Simulation summary

Q: What does r2SCAN + spin-orbit coupling give for electrons in the conduction band of SrB₂O₄ in P2₁/c, No. 14?
A: The absolute Seebeck coefficient S(T = 300 K) at doping level N = 1e+18 cm⁻³ is -526 μV K⁻¹, the absolute Seebeck coefficient S(T = 300 K) at doping level N = 1e+19 cm⁻³ is -335 μV K⁻¹, the absolute Seebeck coefficient S(T = 300 K) at doping level N = 1e+20 cm⁻³ is -180 μV K⁻¹ and the absolute Seebeck coefficient S(T = 300 K) at doping level N = 1e+21 cm⁻³ is -65 μV K⁻¹.

Q: What does r2SCAN + spin-orbit coupling give for holes in Mg6SiO8 in Fm-3m?
A: The absolute Seebeck coefficient S(T = 300 K) at doping level N = 1e+18 cm⁻³ is 808 μV K⁻¹, the absolute Seebeck coefficient S(T = 300 K) at doping level N = 1e+19 cm⁻³ is 609 μV K⁻¹, the absolute Seebeck coefficient S(T = 300 K) at doping level N = 1e+20 cm⁻³ is 411 μV K⁻¹ and the absolute Seebeck coefficient S(T = 300 K) at doping level N = 1e+21 cm⁻³ is 216 μV K⁻¹.

Q: What does r2SCAN + spin-orbit coupling give for electrons in the conduction band of La₄Ti₃O₁₂ in R3̄, No. 148?
A: The absolute Seebeck coefficient S(T = 300 K) at doping level N = 1e+18 cm⁻³ is -791 μV K⁻¹, the absolute Seebeck coefficient S(T = 300 K) at doping level N = 1e+19 cm⁻³ is -593 μV K⁻¹, the absolute Seebeck coefficient S(T = 300 K) at doping level N = 1e+20 cm⁻³ is -397 μV K⁻¹ and the absolute Seebeck coefficient S(T = 300 K) at doping level N = 1e+21 cm⁻³ is -209 μV K⁻¹.

Q: What does r2SCAN + spin-orbit coupling give for holes in the valence band of X1-Y₂SiO₅?
A: The absolute Seebeck coefficient S(T = 300 K) at doping level N = 1e+18 cm⁻³ is 708 μV K⁻¹, the absolute Seebeck coefficient S(T = 300 K) at doping level N = 1e+19 cm⁻³ is 510 μV K⁻¹, the absolute Seebeck coefficient S(T = 300 K) at doping level N = 1e+20 cm⁻³ is 311 μV K⁻¹ and the absolute Seebeck coefficient S(T = 300 K) at doping level N = 1e+21 cm⁻³ is 113 μV K⁻¹.

Task: estimate the r2SCAN + spin-orbit coupling result for electrons in the conduction band of Mg₆GeO₈ in Fm3̄m, No. 225.
Answer: absolute Seebeck coefficient S(T = 300 K) at doping level N = 1e+18 cm⁻³ -368 μV K⁻¹, absolute Seebeck coefficient S(T = 300 K) at doping level N = 1e+19 cm⁻³ -181 μV K⁻¹ and absolute Seebeck coefficient S(T = 300 K) at doping level N = 1e+20 cm⁻³ -53 μV K⁻¹

Task: estimate the r2SCAN + spin-orbit coupling result for holes in the valence band of La₃MoN₅ in I4/mcm, No. 140 (remark: The undoped crystal's own electrons and holes change the coefficient by 10 μV/K or more up to 10¹⁹ per cm³ at 900 K, and the second set's often at heavier doping and lower temperature too. Those values hang on the gap, and on giving electrons and holes the same relaxation time. r2SCAN usually makes a gap too narrow. HSE06 gives these bands a gap of 1.48 eV).
Answer: absolute Seebeck coefficient S(T = 300 K) at doping level N = 1e+18 cm⁻³ 647 μV K⁻¹, absolute Seebeck coefficient S(T = 300 K) at doping level N = 1e+19 cm⁻³ 450 μV K⁻¹, absolute Seebeck coefficient S(T = 300 K) at doping level N = 1e+20 cm⁻³ 259 μV K⁻¹ and absolute Seebeck coefficient S(T = 300 K) at doping level N = 1e+21 cm⁻³ 101 μV K⁻¹

Q: What does r2SCAN + spin-orbit coupling give for electrons in elpasolite Rb2NaAlF6 in Fm-3m?
A: The absolute Seebeck coefficient S(T = 300 K) at doping level N = 1e+18 cm⁻³ is -403 μV K⁻¹, the absolute Seebeck coefficient S(T = 300 K) at doping level N = 1e+19 cm⁻³ is -212 μV K⁻¹ and the absolute Seebeck coefficient S(T = 300 K) at doping level N = 1e+20 cm⁻³ is -68 μV K⁻¹.

Q: What does r2SCAN + spin-orbit coupling give for electrons in the conduction band of Mg₆ZrS₈ in Fm3̄m, No. 225?
A: The absolute Seebeck coefficient S(T = 300 K) at doping level N = 1e+18 cm⁻³ is -666 μV K⁻¹, the absolute Seebeck coefficient S(T = 300 K) at doping level N = 1e+19 cm⁻³ is -468 μV K⁻¹, the absolute Seebeck coefficient S(T = 300 K) at doping level N = 1e+20 cm⁻³ is -271 μV K⁻¹ and the absolute Seebeck coefficient S(T = 300 K) at doping level N = 1e+21 cm⁻³ is -91 μV K⁻¹.

Task: estimate the r2SCAN + spin-orbit coupling result for holes in the valence band of SrAl₂(PO₄)₂F₂ in P2₁2₁2₁, No. 19 (remark: The holes are so heavy that they may hop rather than move in bands, which the calculation assumes).
Answer: absolute Seebeck coefficient S(T = 300 K) at doping level N = 1e+18 cm⁻³ 742 μV K⁻¹, absolute Seebeck coefficient S(T = 300 K) at doping level N = 1e+19 cm⁻³ 544 μV K⁻¹, absolute Seebeck coefficient S(T = 300 K) at doping level N = 1e+20 cm⁻³ 346 μV K⁻¹ and absolute Seebeck coefficient S(T = 300 K) at doping level N = 1e+21 cm⁻³ 158 μV K⁻¹

Task: estimate the HSE06 + spin-orbit coupling result for electrons in the conduction band of Ba₂Ca₂BiSbS in I4mm, No. 107.
Answer: absolute Seebeck coefficient S(T = 300 K) at doping level N = 1e+18 cm⁻³ -335 μV K⁻¹, absolute Seebeck coefficient S(T = 300 K) at doping level N = 1e+19 cm⁻³ -155 μV K⁻¹ and absolute Seebeck coefficient S(T = 300 K) at doping level N = 1e+20 cm⁻³ -50 μV K⁻¹

Q: What does r2SCAN + spin-orbit coupling give for holes in IrSbS in Pca21 (remark: The undoped crystal's own electrons and holes change the coefficient by 10 μV/K or more up to 10¹⁸ per cm³ at 900 K, and the second set's often at heavier doping and lower temperature too. Those values hang on the gap, and on giving electrons and holes the same relaxation time. r2SCAN usually makes a gap too narrow. HSE06 gives these bands a gap of 1.79 eV)?
A: The absolute Seebeck coefficient S(T = 300 K) at doping level N = 1e+18 cm⁻³ is 638 μV K⁻¹, the absolute Seebeck coefficient S(T = 300 K) at doping level N = 1e+19 cm⁻³ is 441 μV K⁻¹, the absolute Seebeck coefficient S(T = 300 K) at doping level N = 1e+20 cm⁻³ is 259 μV K⁻¹ and the absolute Seebeck coefficient S(T = 300 K) at doping level N = 1e+21 cm⁻³ is 111 μV K⁻¹.

Task: estimate the HSE06 hybrid DFT result for holes in the valence band of PrCuPb in P6₃/mmc, No. 194.
Answer: absolute Seebeck coefficient S(T = 300 K) at doping level N = 1e+18 cm⁻³ -5 μV K⁻¹, absolute Seebeck coefficient S(T = 300 K) at doping level N = 1e+19 cm⁻³ -5 μV K⁻¹, absolute Seebeck coefficient S(T = 300 K) at doping level N = 1e+20 cm⁻³ -5 μV K⁻¹ and absolute Seebeck coefficient S(T = 300 K) at doping level N = 1e+21 cm⁻³ -6 μV K⁻¹

Task: estimate the r2SCAN + spin-orbit coupling result for electrons in the conduction band of BaTe in Pm3̄m, No. 221 (remark: The undoped crystal's own electrons and holes change the coefficient by 10 μV/K or more up to 10¹⁸ per cm³ at 900 K, and the second set's often at heavier doping and lower temperature too. Those values hang on the gap, and on giving electrons and holes the same relaxation time. r2SCAN usually makes a gap too narrow. HSE06 gives these bands a gap of 1.42 eV).
Answer: absolute Seebeck coefficient S(T = 300 K) at doping level N = 1e+18 cm⁻³ -453 μV K⁻¹, absolute Seebeck coefficient S(T = 300 K) at doping level N = 1e+19 cm⁻³ -259 μV K⁻¹, absolute Seebeck coefficient S(T = 300 K) at doping level N = 1e+20 cm⁻³ -97 μV K⁻¹ and absolute Seebeck coefficient S(T = 300 K) at doping level N = 1e+21 cm⁻³ -36 μV K⁻¹

Task: estimate the r2SCAN + spin-orbit coupling result for electrons in Ca2ZnF6 in P21/c.
Answer: absolute Seebeck coefficient S(T = 300 K) at doping level N = 1e+18 cm⁻³ -424 μV K⁻¹, absolute Seebeck coefficient S(T = 300 K) at doping level N = 1e+19 cm⁻³ -232 μV K⁻¹ and absolute Seebeck coefficient S(T = 300 K) at doping level N = 1e+20 cm⁻³ -79 μV K⁻¹

Q: What does HSE06 + spin-orbit coupling give for holes in the valence band of antifluorite Mg₂Sn in Fm3̄m, No. 225?
A: The absolute Seebeck coefficient S(T = 300 K) at doping level N = 1e+18 cm⁻³ is -28 μV K⁻¹, the absolute Seebeck coefficient S(T = 300 K) at doping level N = 1e+19 cm⁻³ is 110 μV K⁻¹, the absolute Seebeck coefficient S(T = 300 K) at doping level N = 1e+20 cm⁻³ is 85 μV K⁻¹ and the absolute Seebeck coefficient S(T = 300 K) at doping level N = 1e+21 cm⁻³ is 29 μV K⁻¹.

Q: What does r2SCAN + spin-orbit coupling give for electrons in the conduction band of PbSnTe₂ in P4/mmm, No. 123 (remark: The undoped crystal's own electrons and holes change the coefficient by 10 μV/K or more up to 10¹⁹ per cm³ at 300 K, up to 10¹⁹ at 600 K and up to 10²⁰ at 900 K, and the second set's often at heavier doping and lower temperature too. Those values, of which some even have their sign reversed, hang on the gap, and on giving electrons and holes the same relaxation time. r2SCAN usually makes a gap too narrow. HSE06 gives these bands a gap of 0.04 eV)?
A: The absolute Seebeck coefficient S(T = 300 K) at doping level N = 1e+20 cm⁻³ is -37 μV K⁻¹.

Q: What does r2SCAN + spin-orbit coupling give for holes in the valence band of tetragonal TlInSe₂ in I4/mcm, No. 140 (remark: The undoped crystal's own electrons and holes change the coefficient by 10 μV/K or more up to 10¹⁸ per cm³ at 900 K, and the second set's often at heavier doping and lower temperature too. Those values hang on the gap, and on giving electrons and holes the same relaxation time. r2SCAN usually makes a gap too narrow. HSE06 gives these bands a gap of 0.89 eV)?
A: The absolute Seebeck coefficient S(T = 300 K) at doping level N = 1e+18 cm⁻³ is 422 μV K⁻¹, the absolute Seebeck coefficient S(T = 300 K) at doping level N = 1e+19 cm⁻³ is 230 μV K⁻¹ and the absolute Seebeck coefficient S(T = 300 K) at doping level N = 1e+20 cm⁻³ is 76 μV K⁻¹.

Q: What does r2SCAN + spin-orbit coupling give for holes in Zn3(AsO4)2 in P21/c?
A: The absolute Seebeck coefficient S(T = 300 K) at doping level N = 1e+18 cm⁻³ is 620 μV K⁻¹, the absolute Seebeck coefficient S(T = 300 K) at doping level N = 1e+19 cm⁻³ is 423 μV K⁻¹, the absolute Seebeck coefficient S(T = 300 K) at doping level N = 1e+20 cm⁻³ is 232 μV K⁻¹ and the absolute Seebeck coefficient S(T = 300 K) at doping level N = 1e+21 cm⁻³ is 80 μV K⁻¹.

Q: What does r2SCAN + spin-orbit coupling give for holes in the valence band of BaSrMgSb₂ in Cmc2₁, No. 36 (remark: The undoped crystal's own electrons and holes change the coefficient by 10 μV/K or more up to 10¹⁸ per cm³ at 900 K, and the second set's often at heavier doping and lower temperature too. Those values hang on the gap, and on giving electrons and holes the same relaxation time. r2SCAN usually makes a gap too narrow. HSE06 gives these bands a gap of 0.87 eV)?
A: The absolute Seebeck coefficient S(T = 300 K) at doping level N = 1e+18 cm⁻³ is 389 μV K⁻¹, the absolute Seebeck coefficient S(T = 300 K) at doping level N = 1e+19 cm⁻³ is 201 μV K⁻¹, the absolute Seebeck coefficient S(T = 300 K) at doping level N = 1e+20 cm⁻³ is 86 μV K⁻¹ and the absolute Seebeck coefficient S(T = 300 K) at doping level N = 1e+21 cm⁻³ is 25 μV K⁻¹.

Q: What does r2SCAN + spin-orbit coupling give for electrons in the conduction band of PdSeO₃ in P2₁/m, No. 11 (remark: The undoped crystal's own electrons and holes change the coefficient by 10 μV/K or more up to 10¹⁸ per cm³ at 900 K, and the second set's often at heavier doping and lower temperature too. Those values hang on the gap, and on giving electrons and holes the same relaxation time. r2SCAN usually makes a gap too narrow. HSE06 gives these bands a gap of 2.80 eV)?
A: The absolute Seebeck coefficient S(T = 300 K) at doping level N = 1e+18 cm⁻³ is -650 μV K⁻¹, the absolute Seebeck coefficient S(T = 300 K) at doping level N = 1e+19 cm⁻³ is -453 μV K⁻¹, the absolute Seebeck coefficient S(T = 300 K) at doping level N = 1e+20 cm⁻³ is -263 μV K⁻¹ and the absolute Seebeck coefficient S(T = 300 K) at doping level N = 1e+21 cm⁻³ is -116 μV K⁻¹.

Task: estimate the HSE06 + spin-orbit coupling result for holes in the valence band of K₂AgTaS₄ in Fddd, No. 70.
Answer: absolute Seebeck coefficient S(T = 300 K) at doping level N = 1e+18 cm⁻³ 600 μV K⁻¹, absolute Seebeck coefficient S(T = 300 K) at doping level N = 1e+19 cm⁻³ 403 μV K⁻¹, absolute Seebeck coefficient S(T = 300 K) at doping level N = 1e+20 cm⁻³ 212 μV K⁻¹ and absolute Seebeck coefficient S(T = 300 K) at doping level N = 1e+21 cm⁻³ 70 μV K⁻¹

Q: What does HSE06 + spin-orbit coupling give for holes in the valence band of SrPt₄As₆ in C2/c, No. 15?
A: The absolute Seebeck coefficient S(T = 300 K) at doping level N = 1e+18 cm⁻³ is 477 μV K⁻¹, the absolute Seebeck coefficient S(T = 300 K) at doping level N = 1e+19 cm⁻³ is 287 μV K⁻¹, the absolute Seebeck coefficient S(T = 300 K) at doping level N = 1e+20 cm⁻³ is 143 μV K⁻¹ and the absolute Seebeck coefficient S(T = 300 K) at doping level N = 1e+21 cm⁻³ is 33 μV K⁻¹.

Task: estimate the HSE06 + spin-orbit coupling result for electrons in the conduction band of TeO₂ in P1̄, No. 2.
Answer: absolute Seebeck coefficient S(T = 300 K) at doping level N = 1e+18 cm⁻³ -604 μV K⁻¹, absolute Seebeck coefficient S(T = 300 K) at doping level N = 1e+19 cm⁻³ -408 μV K⁻¹, absolute Seebeck coefficient S(T = 300 K) at doping level N = 1e+20 cm⁻³ -228 μV K⁻¹ and absolute Seebeck coefficient S(T = 300 K) at doping level N = 1e+21 cm⁻³ -83 μV K⁻¹

Q: What does HSE06 + spin-orbit coupling give for electrons in the conduction band of SiAsS₃ in C2/m, No. 12?
A: The absolute Seebeck coefficient S(T = 300 K) at doping level N = 1e+18 cm⁻³ is -547 μV K⁻¹, the absolute Seebeck coefficient S(T = 300 K) at doping level N = 1e+19 cm⁻³ is -352 μV K⁻¹, the absolute Seebeck coefficient S(T = 300 K) at doping level N = 1e+20 cm⁻³ is -179 μV K⁻¹ and the absolute Seebeck coefficient S(T = 300 K) at doping level N = 1e+21 cm⁻³ is -54 μV K⁻¹.

Task: estimate the HSE06 + spin-orbit coupling result for holes in the valence band of CaHfO₃ in R3̄c, No. 167.
Answer: absolute Seebeck coefficient S(T = 300 K) at doping level N = 1e+18 cm⁻³ 482 μV K⁻¹, absolute Seebeck coefficient S(T = 300 K) at doping level N = 1e+19 cm⁻³ 289 μV K⁻¹, absolute Seebeck coefficient S(T = 300 K) at doping level N = 1e+20 cm⁻³ 137 μV K⁻¹ and absolute Seebeck coefficient S(T = 300 K) at doping level N = 1e+21 cm⁻³ 120 μV K⁻¹

Task: estimate the r2SCAN + spin-orbit coupling result for electrons in the conduction band of Mg₂GaSbN₄ in Pmn2₁, No. 31.
Answer: absolute Seebeck coefficient S(T = 300 K) at doping level N = 1e+18 cm⁻³ -288 μV K⁻¹, absolute Seebeck coefficient S(T = 300 K) at doping level N = 1e+19 cm⁻³ -117 μV K⁻¹ and absolute Seebeck coefficient S(T = 300 K) at doping level N = 1e+20 cm⁻³ -31 μV K⁻¹

Q: What does HSE06 + spin-orbit coupling give for holes in Na2Cu4S3 in C2/m?
A: The absolute Seebeck coefficient S(T = 300 K) at doping level N = 1e+18 cm⁻³ is 487 μV K⁻¹, the absolute Seebeck coefficient S(T = 300 K) at doping level N = 1e+19 cm⁻³ is 293 μV K⁻¹, the absolute Seebeck coefficient S(T = 300 K) at doping level N = 1e+20 cm⁻³ is 126 μV K⁻¹ and the absolute Seebeck coefficient S(T = 300 K) at doping level N = 1e+21 cm⁻³ is 23 μV K⁻¹.

Task: estimate the r2SCAN + spin-orbit coupling result for electrons in the conduction band of Rb₂As₃ in Fmmm, No. 69 (remark: The undoped crystal's own electrons and holes change the coefficient by 10 μV/K or more up to 10¹⁸ per cm³ at 600 K and up to 10¹⁹ at 900 K, and the second set's often at heavier doping and lower temperature too. Those values, of which some even have their sign reversed, hang on the gap, and on giving electrons and holes the same relaxation time. r2SCAN usually makes a gap too narrow. HSE06 gives these bands a gap of 0.93 eV).
Answer: absolute Seebeck coefficient S(T = 300 K) at doping level N = 1e+18 cm⁻³ -520 μV K⁻¹, absolute Seebeck coefficient S(T = 300 K) at doping level N = 1e+19 cm⁻³ -324 μV K⁻¹, absolute Seebeck coefficient S(T = 300 K) at doping level N = 1e+20 cm⁻³ -149 μV K⁻¹ and absolute Seebeck coefficient S(T = 300 K) at doping level N = 1e+21 cm⁻³ -78 μV K⁻¹

Q: What does HSE06 + spin-orbit coupling give for electrons in the conduction band of Cu₂InAlSe₂S₂ in C2, No. 5?
A: The absolute Seebeck coefficient S(T = 300 K) at doping level N = 1e+18 cm⁻³ is -273 μV K⁻¹, the absolute Seebeck coefficient S(T = 300 K) at doping level N = 1e+19 cm⁻³ is -107 μV K⁻¹ and the absolute Seebeck coefficient S(T = 300 K) at doping level N = 1e+20 cm⁻³ is -29 μV K⁻¹.

Q: What does HSE06 + spin-orbit coupling give for electrons in Nb2FePdSn2 in I-42d?
A: The absolute Seebeck coefficient S(T = 300 K) at doping level N = 1e+18 cm⁻³ is -537 μV K⁻¹, the absolute Seebeck coefficient S(T = 300 K) at doping level N = 1e+19 cm⁻³ is -341 μV K⁻¹, the absolute Seebeck coefficient S(T = 300 K) at doping level N = 1e+20 cm⁻³ is -160 μV K⁻¹ and the absolute Seebeck coefficient S(T = 300 K) at doping level N = 1e+21 cm⁻³ is -50 μV K⁻¹.

Task: estimate the HSE06 + spin-orbit coupling result for holes in the valence band of CdP₂ in I4₁22, No. 98.
Answer: absolute Seebeck coefficient S(T = 300 K) at doping level N = 1e+18 cm⁻³ 484 μV K⁻¹, absolute Seebeck coefficient S(T = 300 K) at doping level N = 1e+19 cm⁻³ 289 μV K⁻¹, absolute Seebeck coefficient S(T = 300 K) at doping level N = 1e+20 cm⁻³ 120 μV K⁻¹ and absolute Seebeck coefficient S(T = 300 K) at doping level N = 1e+21 cm⁻³ 28 μV K⁻¹

Q: What does r2SCAN + spin-orbit coupling give for electrons in the conduction band of SrCuP in P6₃/mmc, No. 194 (remark: The undoped crystal's own electrons and holes change the coefficient by 10 μV/K or more up to 10²⁰ per cm³ at 300 K, up to 10²⁰ at 600 K and up to 10²¹ at 900 K, and the second set's often at heavier doping and lower temperature too. Those values, of which some even have their sign reversed, hang on the overlap, and on giving electrons and holes the same relaxation time. r2SCAN can close a real gap. HSE06 gives these bands a gap of 0.35 eV)?
A: The absolute Seebeck coefficient S(T = 300 K) at doping level N = 1e+18 cm⁻³ is 2 μV K⁻¹, the absolute Seebeck coefficient S(T = 300 K) at doping level N = 1e+19 cm⁻³ is -3 μV K⁻¹, the absolute Seebeck coefficient S(T = 300 K) at doping level N = 1e+20 cm⁻³ is -45 μV K⁻¹ and the absolute Seebeck coefficient S(T = 300 K) at doping level N = 1e+21 cm⁻³ is -46 μV K⁻¹.